Calculations on InGa3As2Bi2 in Pmm2 with DFT-PBEsol yield a formation enthalpy of -0.05 eV/atom.
With DFT-r2SCAN, we obtain for Ag3Ni5 in Fmmm (-2.4% uniaxial deformation along [100]) a longest center-to-vertex distance in the Ni coordination polyhedron of 2.879 angstrom and an average Poisson strain of 0.874 %.